DFT results

Formula, Symmetry, System, Theory, Remark, Result
trigonal La5Nd3O12, P3m1, O vacancy, "r2SCAN, against HSE06's band edges", 4f levels left out, thermal ionisation energy of the V_O donor to the conduction band 0.99 eV
fergusonite YNbO4, C2/c, O vacancy, "r2SCAN, against HSE06's band edges", -, thermal ionisation energy of the V_O donor to the conduction band 1.41 eV; energy separation between the deepest defect level and the nearest band edge 1.96 eV; acceptor charge transition level referenced to the VBM 4.65 eV